Computed values

1. BaK2S2 in P-3m1: WC (remark: doubtful) hole conductivity effective mass (directional harmonic mean) 2.507 m_0
2. tetragonal KMgSb in P4/nmm, no. 129: GLLB-SC (remark: doubtful) hole conductivity effective mass (directional harmonic mean) 0.596 m_0
3. rhombohedral ordered Ga0.6Al0.4As in R3m, no. 160: GGA-PBEsol hole conductivity effective mass (directional harmonic mean) 0.131 m_0
4. alpha-Ga4GeO8, at a pressure of 3 GPa: GGA-PBE hole conductivity effective mass (directional harmonic mean) 3.192 m_0
5. cubic strontium difluoride: PBE+D3(BJ) hole conductivity effective mass (directional harmonic mean) 2.117 m_0
6. trigonal elemental selenium, [0001] axis strained uniaxially by +1%: PBEsol+D3(BJ) (remark: doubtful: the gap is so narrow that the bands may be inverted) hole conductivity effective mass (directional harmonic mean) 0.161 m_0 [expt.: unstrained Se (trigonal, P3121): hole mass = 1.4 m_e (density-of-states)]
7. orthorhombic FeNbO4 (ferric niobate) in Cmmm, no. 65: r²SCAN hole conductivity effective mass (directional harmonic mean) 1.033 m_0, largest on-site spin moment 3.891 μ_B
8. rhombohedral Sr2LaRuO6 in R-3, no. 148, +1.5% (11-20) biaxial strain: vdW-DF (remark: doubtful) hole conductivity effective mass (directional harmonic mean) 3.363 m_0
9. In2PAs in P3m1: r2SCAN+rVV10 hole conductivity effective mass (directional harmonic mean) 0.103 m_0
10. HgZnSn2O6 in R3, -1.2% biaxial strain in the (0001) plane: GGA-PBEsol hole conductivity effective mass (directional harmonic mean) 2.295 m_0
11. cubic Cs2LiBiBr6 in Fm-3m, no. 225, +1% uniaxial deformation along [111], cell otherwise fixed: GLLB-SC hole conductivity effective mass (directional harmonic mean) 1.598 m_0
12. rhombohedral ordered Mg0.5Zn0.5GeO3 in R3, no. 146, [11-20] axis strained uniaxially by -1.2%: LDA (remark: doubtful) hole conductivity effective mass (directional harmonic mean) 2.442 m_0
13. trigonal ordered Ga0.5Al0.5P in P3m1, no. 156, [11-20] axis strained uniaxially by +0.75%: GGA-PBE hole conductivity effective mass (directional harmonic mean) 0.310 m_0, strain energy per atom 0.437 meV per atom, σ_uniaxial (tensile > 0) 0.953 GPa
14. GeSn5N8 in Pm: LDA (remark: doubtful) hole conductivity effective mass (directional harmonic mean) 2.124 m_0
15. tetragonal ordered CdS0.5Se0.5 in P-4m2, no. 115, at the lattice parameters of Hg2SSe: revPBE hole conductivity effective mass (directional harmonic mean) 0.232 m_0
16. cubic perovskite potassium metaniobate, [111] axis strained uniaxially by -0.8%: rev-vdW-DF2 (remark: doubtful) hole conductivity effective mass (directional harmonic mean) 1.477 m_0